Simulation summary

Compound; Space group; Theory; Magnetic moment [μB per atom]
orthorhombic N8Si6Sr; Imm2; r2SCAN; 0.0